Simulation summary

cubic Ca1 La2 O4 (Fd3̄m) was studied in MACE-MPA-0+D3(BJ) (machine-learned potential), where its incompressibility equals 90 GPa.
Within DFT (PBEsol), orthorhombic Ag1 Mg3 Nb6 (Amm2) is found to have a lowest optical-branch frequency at the BZ center (negative for an imaginary mode) of 67.63 1/cm.
Ag5Al2 (I4/mmm) was studied in MS0 (remark: doubtful: it includes the strain energy of another functional's geometry), where its heat of formation equals -0.1 eV atom⁻¹.
trigonal Pt2 S2 Se4 Sn1 (P3m1) was studied in rev-vdW-DF2, where its electronic DOS in a window of about ±0.2 eV centered on the Fermi energy equals 0.140 states/eV per atom.